Relaxed structures from a DFT study of Be on In's site at the In core of the perfect 60° dislocation in InP (F-43m)

They can include metastable forms and reference structures, such as a clean host or a free molecule. Learned potentials proposed many of the starting structures, and made any amorphous part.

Carriers that the clean core traps (288 In and 288 P atoms, charge -2), relaxed in r2SCAN:
576
Lattice="19.6787 -20.5315 -0.9592 23.5939 20.5315 0.4259 0 0 16.707" pbc="T T T"
P 23.936 -3.844 -0.06
In 19.054 -2.975 -0.064
In 26.349 -2.967 -0.058
P 16.713 -3.884 0.042
P 21.712 -7.256 0.126
P 29.098 -7.177 0.136
In 24.118 -6.401 0.091
P 31.598 -3.541 0.063
P 21.515 -17.529 0.212
In 23.971 -16.655 0.205
P 24.137 -14.087 0.226
In 26.583 -13.25 0.23
P 26.645 -10.664 0.193
In 21.774 -9.816 0.202
In 29.081 -9.786 0.216
In 16.907 -6.423 0.21
In 31.525 -6.184 0.183
P 11.424 -0.634 0.239
In 16.784 -16.689 0.267
P 16.942 -14.133 0.339
In 19.334 -13.245 0.264
P 19.376 -10.688 0.264
In 14.62 -9.856 0.401
P 14.552 -7.324 0.412
In 34.25 -2.853 0.383
P 12.244 -10.718 0.54
In 12.065 -3.088 0.455
In 9.826 -6.62 0.646
P 42.156 -0.464 0.579
P 35.097 -0.415 0.619
In 37.515 0.414 0.567
P 7.41 -7.332 0.773
P 9.805 -4.13 0.803
P 37.991 2.946 0.767
In 5.358 -2.931 0.934
In 33.431 4.076 0.945
In 35.849 7.292 0.892
P 33.433 6.585 1.017
P 6.048 -0.446 1.142
In 1.326 0.468 1.105
P 31.068 3.243 1.134
In 31.015 10.68 1.118
In 8.577 0.386 1.165
In 31.59 0.75 1.152
P 9.215 2.901 1.195
In 28.657 7.365 1.221
P 28.611 9.892 1.235
In 11.796 3.612 1.279
P 11.773 6.259 1.256
P 26.305 6.43 1.326
In 14.188 7.217 1.322
P 14.207 9.831 1.256
P 21.485 9.811 1.347
In 16.645 10.678 1.325
In 23.884 10.691 1.317
P 23.951 13.25 1.349
P 16.725 13.258 1.321
In 26.343 14.156 1.306
P 16.856 2.955 1.448
In 26.451 3.88 1.378
P 19.114 6.388 1.388
In 21.521 7.249 1.38
In 19.17 14.097 1.365
P 19.405 16.656 1.427
P 26.545 16.706 1.396
In 21.858 17.551 1.435
P 14.922 -0.558 1.47
P 24.104 2.963 1.49
In 19.266 3.822 1.481
In 17.264 0.403 1.636
P 22.16 -0.46 1.734
P 29.383 -0.376 1.662
In 24.53 0.427 1.728
P 20.285 -3.849 2.044
In 22.669 -2.985 2.002
P 27.692 -3.785 2.063
In 15.502 -3.008 2.112
In 30.134 -2.836 2.074
P 25.38 -7.236 2.191
In 20.488 -6.401 2.208
In 27.804 -6.357 2.205
P 17.929 -17.569 2.347
In 20.344 -16.66 2.304
P 20.519 -14.1 2.347
In 22.936 -13.229 2.314
P 22.992 -10.663 2.291
P 30.278 -10.716 2.317
In 25.414 -9.808 2.273
P 18.109 -7.28 2.299
P 32.73 -7.151 2.296
In 15.787 -13.252 2.439
In 18.183 -9.829 2.357
In 35.204 -6.378 2.447
P 15.803 -10.708 2.477
In 13.361 -6.488 2.514
P 13.224 -3.965 2.522
P 35.399 -3.809 2.492
In 11.045 -9.921 2.645
In 37.908 -2.983 2.557
P 11.015 -7.41 2.716
P 38.588 -0.484 2.678
In 41.026 0.429 2.675
In 33.916 0.611 2.692
In 6.285 -6.443 2.88
In 8.776 -3.177 2.92
In 36.897 3.884 2.866
P 6.374 -3.906 3.004
P 34.516 3.105 3.002
P 36.999 6.423 2.965
In 32.246 7.362 3.127
P 2.462 -0.425 3.187
In 4.926 0.466 3.224
In 29.932 4.012 3.246
P 32.214 9.88 3.191
P 9.527 -0.734 3.286
P 5.48 2.998 3.251
In 7.99 3.801 3.279
P 8.105 6.387 3.283
P 29.859 6.54 3.286
In 10.569 7.196 3.331
In 27.442 10.732 3.334
In 13.005 10.761 3.328
In 13.558 0.257 3.433
P 13.137 2.841 3.391
P 15.449 6.371 3.427
In 25.114 7.279 3.417
P 17.861 9.809 3.419
P 25.064 9.832 3.403
In 20.281 10.666 3.435
P 20.364 13.231 3.45
P 27.478 13.272 3.385
In 22.779 14.114 3.444
P 27.64 3.017 3.476
In 15.553 3.784 3.503
P 22.732 6.397 3.474
In 17.874 7.234 3.465
P 23.012 16.671 3.514
In 25.43 17.595 3.495
P 20.516 2.968 3.59
In 22.9 3.84 3.564
In 28.166 0.516 3.719
P 18.542 -0.457 3.768
P 25.816 -0.446 3.829
In 20.917 0.424 3.785
P 23.945 -3.835 4.115
In 19.055 -2.975 4.112
In 26.361 -2.967 4.116
P 16.713 -3.884 4.219
P 31.581 -3.553 4.245
P 21.717 -7.251 4.302
P 29.094 -7.179 4.311
In 24.124 -6.395 4.267
P 21.516 -17.527 4.386
In 16.784 -16.689 4.443
In 23.972 -16.653 4.381
P 24.137 -14.086 4.401
In 19.335 -13.244 4.441
In 26.583 -13.25 4.406
P 19.378 -10.686 4.44
P 26.645 -10.664 4.369
In 21.777 -9.812 4.378
In 29.08 -9.788 4.392
In 16.906 -6.423 4.386
In 31.523 -6.199 4.359
P 11.423 -0.636 4.417
P 16.942 -14.131 4.517
In 14.617 -9.859 4.577
P 14.551 -7.326 4.588
In 12.064 -3.09 4.632
In 34.21 -2.864 4.565
P 12.241 -10.725 4.717
P 42.171 -0.47 4.746
In 9.825 -6.623 4.823
P 34.96 -0.38 4.793
In 37.44 0.43 4.75
P 37.982 2.952 4.945
P 7.41 -7.335 4.95
P 9.804 -4.133 4.98
In 5.357 -2.931 5.111
In 33.449 4.033 5.119
In 35.847 7.285 5.069
P 33.436 6.55 5.193
P 6.045 -0.445 5.32
In 8.574 0.386 5.343
In 1.336 0.469 5.277
P 31.082 3.202 5.342
In 31.013 10.677 5.296
P 9.213 2.901 5.372
P 11.772 6.259 5.433
In 28.666 7.341 5.384
P 14.206 9.831 5.432
P 28.615 9.872 5.405
In 11.795 3.612 5.456
P 26.31 6.419 5.5
In 14.187 7.217 5.498
P 21.482 9.813 5.525
In 16.645 10.673 5.501
In 23.881 10.693 5.495
P 16.728 13.252 5.496
P 23.948 13.252 5.527
In 19.172 14.095 5.54
In 26.34 14.16 5.483
P 14.921 -0.558 5.646
P 16.854 2.955 5.624
In 26.463 3.869 5.567
P 19.112 6.389 5.565
In 21.518 7.25 5.558
P 19.406 16.655 5.599
P 26.543 16.709 5.574
In 21.86 17.546 5.61
P 24.112 2.96 5.662
In 19.264 3.824 5.657
In 17.261 0.403 5.811
P 22.181 -0.456 5.898
P 29.332 -0.414 5.891
In 24.559 0.426 5.881
P 20.288 -3.847 6.22
P 27.689 -3.793 6.244
In 22.672 -2.983 6.178
In 31.448 0.845 6.194
In 15.502 -3.008 6.288
In 30.138 -2.877 6.281
In 25.414 -9.81 6.45
P 25.378 -7.237 6.368
In 20.49 -6.398 6.384
In 27.803 -6.366 6.384
P 17.931 -17.567 6.522
In 20.347 -16.659 6.48
P 20.521 -14.099 6.523
In 22.937 -13.229 6.49
P 22.992 -10.663 6.468
P 30.277 -10.717 6.494
In 18.185 -9.826 6.533
P 18.111 -7.277 6.475
P 32.729 -7.153 6.475
In 15.793 -13.245 6.618
In 35.204 -6.384 6.618
P 15.805 -10.703 6.655
In 13.36 -6.489 6.69
P 13.223 -3.967 6.698
P 35.4 -3.812 6.655
In 37.913 -2.989 6.732
In 11.045 -9.923 6.823
P 38.598 -0.488 6.813
In 41.037 0.431 6.828
P 11.014 -7.412 6.893
In 34.069 0.656 6.987
In 6.284 -6.443 7.056
In 8.776 -3.177 7.096
In 36.928 3.903 7.057
P 37.004 6.436 7.147
P 6.374 -3.907 7.18
P 34.541 3.151 7.209
In 32.254 7.353 7.301
P 2.455 -0.422 7.368
In 4.921 0.467 7.404
P 5.478 2.998 7.428
P 32.216 9.873 7.366
P 9.527 -0.734 7.461
In 7.988 3.801 7.455
In 29.94 4.032 7.464
P 8.104 6.386 7.459
P 29.861 6.549 7.467
In 10.569 7.195 7.508
In 27.441 10.73 7.498
In 13.004 10.758 7.506
In 13.558 0.257 7.609
P 13.137 2.841 7.567
P 15.448 6.372 7.604
P 22.732 6.393 7.647
In 17.873 7.235 7.643
In 25.116 7.274 7.59
P 17.859 9.811 7.598
P 25.065 9.828 7.576
In 20.28 10.668 7.613
P 20.361 13.233 7.629
P 27.478 13.269 7.556
In 22.777 14.116 7.622
P 27.65 3.004 7.661
In 15.553 3.784 7.68
In 22.902 3.836 7.736
P 23.009 16.673 7.694
In 25.428 17.597 7.672
P 20.516 2.966 7.762
P 18.544 -0.458 7.938
In 20.921 0.422 7.947
P 25.774 -0.464 8.015
In 28.11 0.49 7.965
P 23.939 -3.842 8.293
In 19.055 -2.975 8.288
In 26.356 -2.98 8.301
In 24.121 -6.401 8.446
P 16.713 -3.884 8.395
P 31.585 -3.559 8.44
P 26.643 -10.666 8.546
P 21.714 -7.254 8.479
P 29.092 -7.182 8.492
In 31.522 -6.206 8.543
P 21.512 -17.528 8.564
In 16.798 -16.685 8.626
In 23.969 -16.655 8.558
P 24.136 -14.087 8.579
In 26.582 -13.252 8.583
In 19.339 -13.243 8.619
P 19.378 -10.685 8.617
In 21.776 -9.814 8.555
In 29.079 -9.791 8.57
In 16.906 -6.424 8.563
P 11.423 -0.636 8.593
P 16.947 -14.129 8.695
In 34.225 -2.899 8.745
In 14.616 -9.86 8.756
P 14.551 -7.327 8.765
In 12.064 -3.09 8.808
P 12.239 -10.727 8.895
P 42.143 -0.459 8.927
In 37.556 0.42 8.931
In 9.825 -6.623 9
P 35.122 -0.458 8.975
P 7.41 -7.335 9.125
P 38.002 2.955 9.131
P 9.805 -4.132 9.156
In 5.357 -2.931 9.286
In 33.408 4.031 9.329
In 35.841 7.281 9.254
P 33.428 6.549 9.377
P 6.047 -0.445 9.495
In 8.576 0.386 9.518
In 1.318 0.469 9.456
P 9.214 2.901 9.548
P 31.065 3.145 9.548
In 31.015 10.676 9.47
In 11.796 3.612 9.633
P 11.773 6.259 9.61
In 28.652 7.361 9.556
P 14.206 9.833 9.611
P 28.61 9.888 9.575
P 19.113 6.387 9.74
P 26.307 6.414 9.674
In 14.188 7.218 9.676
In 21.52 7.248 9.732
P 21.484 9.811 9.699
In 16.644 10.68 9.68
In 23.883 10.691 9.669
P 23.95 13.25 9.701
P 16.722 13.262 9.678
In 19.169 14.099 9.718
In 26.342 14.157 9.655
P 26.545 16.707 9.748
P 14.923 -0.558 9.822
P 16.855 2.955 9.799
P 24.108 2.962 9.837
In 19.265 3.821 9.832
In 26.465 3.862 9.751
P 19.402 16.66 9.78
In 21.857 17.553 9.788
In 17.265 0.403 9.984
P 22.154 -0.465 10.072
P 29.326 -0.409 10.098
In 24.521 0.426 10.06
P 20.283 -3.851 10.397
P 27.681 -3.799 10.426
In 22.668 -2.988 10.357
In 31.513 0.751 10.417
P 25.374 -7.242 10.546
In 15.503 -3.008 10.465
In 30.126 -2.865 10.469
P 22.99 -10.666 10.645
In 25.412 -9.814 10.628
In 20.487 -6.402 10.562
In 27.798 -6.37 10.565
P 17.931 -17.568 10.708
In 20.346 -16.661 10.661
P 20.52 -14.101 10.702
In 22.935 -13.231 10.668
P 30.277 -10.717 10.672
In 18.183 -9.828 10.71
P 18.109 -7.28 10.652
P 32.727 -7.151 10.66
In 15.792 -13.248 10.795
P 15.803 -10.706 10.832
In 35.2 -6.376 10.807
In 13.361 -6.488 10.867
P 13.224 -3.965 10.875
P 35.392 -3.804 10.859
In 37.907 -2.984 10.912
In 11.045 -9.921 11.001
P 38.588 -0.486 11.049
In 41.026 0.43 11.032
P 11.015 -7.409 11.07
In 34.156 0.628 11.091
In 6.285 -6.442 11.231
In 36.922 3.897 11.241
In 8.777 -3.176 11.273
P 37.005 6.431 11.326
P 6.375 -3.905 11.356
P 34.537 3.139 11.388
P 2.458 -0.425 11.536
In 32.245 7.36 11.482
P 32.215 9.88 11.543
P 9.528 -0.733 11.638
In 4.923 0.466 11.576
P 5.479 2.998 11.603
In 7.989 3.8 11.632
In 29.928 4.071 11.623
P 8.104 6.386 11.636
P 29.843 6.584 11.634
P 13.138 2.841 11.744
In 10.569 7.195 11.686
In 27.439 10.735 11.675
In 13.004 10.76 11.685
P 27.477 13.274 11.732
In 13.56 0.258 11.786
P 27.652 2.993 11.835
P 15.45 6.371 11.781
P 22.732 6.393 11.824
In 17.875 7.234 11.819
In 25.115 7.275 11.764
P 17.861 9.809 11.772
P 25.064 9.829 11.751
In 20.282 10.666 11.788
P 20.363 13.231 11.802
In 22.779 14.115 11.796
In 25.43 17.594 11.848
P 20.514 2.966 11.939
In 15.555 3.784 11.857
In 22.899 3.836 11.914
P 23.012 16.672 11.867
P 18.538 -0.46 12.116
In 20.913 0.421 12.129
P 25.719 -0.475 12.185
In 28.056 0.457 12.15
P 23.932 -3.849 12.471
In 19.054 -2.977 12.465
In 26.348 -2.981 12.483
In 24.116 -6.406 12.624
P 16.712 -3.885 12.572
P 31.581 -3.546 12.617
P 21.518 -17.529 12.741
In 23.973 -16.655 12.735
P 26.643 -10.667 12.723
In 21.773 -9.818 12.732
In 29.079 -9.789 12.747
P 21.71 -7.259 12.656
P 29.091 -7.181 12.67
In 16.906 -6.424 12.74
In 31.517 -6.189 12.724
In 16.782 -16.693 12.806
P 24.137 -14.087 12.756
In 26.583 -13.252 12.76
In 19.333 -13.247 12.797
P 19.375 -10.69 12.794
P 11.424 -0.634 12.769
P 16.942 -14.135 12.873
In 14.617 -9.859 12.933
P 14.551 -7.327 12.942
In 34.213 -2.821 12.93
In 12.065 -3.088 12.985
P 12.241 -10.725 13.072
P 42.173 -0.471 13.1
In 37.442 0.408 13.146
In 9.826 -6.62 13.176
P 7.41 -7.329 13.302
P 9.805 -4.13 13.333
P 34.971 -0.361 13.268
P 37.989 2.935 13.31
In 35.842 7.284 13.431
In 5.357 -2.931 13.464
In 33.404 4.033 13.51
In 1.337 0.467 13.63
In 31.488 0.706 13.62
P 33.43 6.554 13.55
In 31.013 10.683 13.646
P 6.044 -0.444 13.672
In 8.574 0.386 13.695
P 9.213 2.901 13.725
P 31.032 3.243 13.711
In 28.647 7.372 13.737
In 11.796 3.612 13.81
P 11.773 6.259 13.787
P 26.304 6.419 13.85
P 14.207 9.831 13.788
P 28.608 9.897 13.754
In 23.884 10.692 13.846
In 26.342 14.156 13.835
In 26.461 3.866 13.909
P 19.115 6.388 13.917
In 14.188 7.216 13.853
In 21.521 7.248 13.91
P 21.485 9.812 13.877
In 16.646 10.675 13.855
P 16.728 13.253 13.851
P 23.949 13.251 13.879
In 19.173 14.095 13.893
P 26.544 16.707 13.926
P 14.923 -0.557 14
P 16.856 2.955 13.977
P 24.105 2.962 14.014
In 19.266 3.822 14.01
P 19.407 16.654 13.953
In 21.861 17.547 13.964
In 17.265 0.403 14.165
In 24.513 0.425 14.249
P 22.147 -0.466 14.254
P 29.282 -0.383 14.273
In 22.665 -2.989 14.534
P 20.281 -3.853 14.574
P 27.682 -3.796 14.602
In 15.503 -3.007 14.642
In 30.114 -2.816 14.626
P 25.374 -7.243 14.723
In 20.485 -6.404 14.739
In 27.796 -6.364 14.741
In 20.348 -16.661 14.835
In 22.936 -13.231 14.845
P 22.989 -10.666 14.822
P 30.278 -10.717 14.848
In 25.411 -9.813 14.804
P 18.107 -7.284 14.829
P 32.731 -7.152 14.83
P 17.936 -17.569 14.88
P 20.52 -14.102 14.878
In 18.179 -9.834 14.887
In 15.778 -13.261 14.97
P 15.799 -10.715 15.008
In 13.362 -6.486 15.044
In 35.205 -6.378 14.973
P 35.403 -3.812 15.007
P 13.224 -3.964 15.052
In 37.912 -2.989 15.086
In 11.045 -9.917 15.176
P 11.016 -7.406 15.246
P 38.626 -0.499 15.189
In 41.048 0.428 15.19
In 6.285 -6.442 15.41
In 33.702 0.612 15.444
In 36.876 3.861 15.405
P 6.375 -3.905 15.533
In 8.777 -3.176 15.45
P 36.991 6.405 15.499
P 34.492 3.083 15.563
In 32.24 7.368 15.65
P 2.457 -0.424 15.721
P 32.215 9.887 15.718
P 9.528 -0.733 15.814
In 4.922 0.466 15.757
P 5.479 2.997 15.782
In 7.989 3.8 15.809
In 29.909 4.083 15.792
P 8.104 6.386 15.813
P 29.838 6.599 15.818
P 13.138 2.842 15.921
In 10.569 7.196 15.862
In 25.117 7.277 15.942
P 25.065 9.831 15.929
In 27.442 10.732 15.86
In 13.004 10.761 15.86
P 27.478 13.272 15.912
In 13.56 0.258 15.963
P 27.635 3.019 16.013
In 15.555 3.784 16.034
P 15.45 6.371 15.958
P 22.733 6.394 16.002
In 17.875 7.234 15.996
P 17.861 9.809 15.95
In 20.282 10.667 15.966
P 20.363 13.232 15.981
In 22.779 14.115 15.975
P 23.011 16.672 16.047
In 25.429 17.594 16.026
P 20.516 2.966 16.118
In 22.901 3.837 16.092
P 18.541 -0.458 16.298
In 20.917 0.422 16.314
In 28.065 0.495 16.298
P 25.73 -0.46 16.371
